First-principles data

crystal; space group; system; functional; remark; result
monoclinic Ba5Bi2O2 (010); C2/m, No. 12; 8.3 Å thick layer; PBEsol; -; surface formation energy 0.5 J/m²
cubic CaCu4In; F-43m, No. 216; neutral V_In, supercell size: 24 atoms; PBEsol; -; DOS near EF (about ±0.4 eV) 0.419 states/eV per atom
tetragonal Sr2MgAg (110); P4/mmm, No. 123; 8.3 Å thick layer; HSE06; doubtful; DOS near EF (about ±0.2 eV) 0.646 states/eV per atom
Al3B2P3As2; R3m; neutral Al-on-B antisite (next to 1 P), 70-atom cell; PBEsol; -; "theoretical largest spacing between adjacent energy levels near the Fermi level 0.314 eV; theoretical energy separation between the highest filled and lowest empty states 0.314 eV"
Ruddlesden-Popper Sr3Mn2O7; -; Re_Mn, 1/8 substitution; AK13; "not the ground state; doubtful"; "net spin magnetic moment per cell 22 μ_B; largest atomic spin magnetic moment 3.239 μ_B"
tetragonal HfZrAuAg (110); P4mm, No. 99; 9.8 Å thick layer; SCAN+rVV10; -; DOS near EF (about ±0.2 eV) 0.650 states/eV per atom
VCoSi; P63mc; -; rVV10; -; DOS near EF (about ±0.2 eV) 0.319 states/eV per atom
hexagonal BaPt2Au3; P6/mmm, No. 191; neutral V_Pt, 36-atom supercell, referenced to the pure elements; PET-OMAD-S (machine-learned potential); -; E_f 0.5 eV
orthorhombic Cs2AuSb; Cmcm, No. 63; neutral V_Sb, supercell size: 32 atoms; PBEsol; doubtful: the moment doesn't fit the electron count, so bands are partly filled on this k-mesh; "net spin magnetic moment per cell 0.724 μ_B; largest atomic spin magnetic moment 0.019 μ_B"
cubic CsBaIrH6; F-43m, No. 216; -; WC; doubtful: it includes the strain energy of another functional's geometry; enthalpy of formation -0.5 eV per atom
tetragonal ScV2Ga4 (101); I4/mmm, No. 139; 4.0 Å thick layer; WC; doubtful: it includes the strain energy of another functional's geometry; surface formation energy 1.6 J/m²
rhombohedral Mn3Fe4; R3, No. 146; Al_Fe (site 2 of 2), 1/20 substitution; r2SCAN+rVV10; doubtful: it includes the strain energy of another functional's geometry; ΔE_sub -3.2 eV
orthorhombic Ba2SrGe6; Immm, No. 71; La_Sr, 1/4 substitution; PBEsol; -; DOS near EF (about ±0.4 eV) 0.296 states/eV per atom
tetragonal SrCrNiP2 (100); I-4m2, No. 119; 3.8 Å thick layer; PBEsol; -; magnetization M 0.4 Bohr magnetons per atom
NiAs-type IrSn; -; Zr_Sn, 4.17% Zr doping; r2SCAN-L; -; DOS near EF (about ±0.4 eV) 0.423 states/eV per atom
rhombohedral FeNi2GeO6; R3, No. 146; neutral Ge_i, supercell size: 40 atoms; PBEsol+DMFT; -; "largest screened d-shell local moment in the paramagnetic phase 4.751 μ_B; maximum short-time (τ = 0) d-shell moment 4.774 μ_B"
orthorhombic Ga5N2P3 (100); Imm2, No. 44; 5.4 Å thick layer; HSE06; -; "⟨dNN⟩ 2.076 Å; slab thickness between the outermost nuclei 4.450 Å; shortest interatomic distance d_min 1.869 Å"
IrCo4Ni2; R3m; -; PBEsol; -; "DOS near EF (about ±0.2 eV) 1.219 states/eV per atom; spin polarization P close to the Fermi level -41.19 %; largest atomic spin magnetic moment 1.724 μ_B"
cubic Ba2ScSbO6; Fm-3m, No. 225; S_O, 1/24 substitution; HSE06; doubtful: it includes the strain energy of another functional's geometry; ΔE_sub 4.1 eV
α-germanium telluride; -; Fe_Ge, 6.25% Fe doping; r2SCAN; -; "net spin magnetic moment per cell 4 μ_B; largest atomic spin magnetic moment 3.426 μ_B"
orthorhombic ordered CuIn0.5Al0.5S2; Fmm2, No. 42; -; revM06; -; theoretical energy band gap 3.6 eV
YScSb; P4/nmm; (100) surface, 4.3 Å film; r2SCAN; -; DOS near EF (about ±0.2 eV) 1.444 states/eV per atom
triclinic Pt6BSi17P12; P1, No. 1; -; r2SCAN; -; "theoretical largest spacing between adjacent energy levels near the Fermi level 0.659 eV; theoretical energy separation between the highest filled and lowest empty states 0.000 eV"
hexagonal MnNi3 (0001); P63/mmc, No. 194; 4.0 Å thick layer; r2SCAN; -; "⟨dNN⟩ 2.423 Å; slab thickness between the outermost nuclei 2.321 Å; shortest interatomic distance d_min 2.386 Å"